{"compound": "ScAsS₂", "space_group": "No. 1", "method": "MGGAC", "hole conductivity effective mass (directional harmonic mean) [m₀]": 0.955}
{"compound": "Ta₂V₃", "space_group": "No. 69", "method": "hybrid DFT (HSE06)", "formation energy from the elements [eV per atom]": 0.0}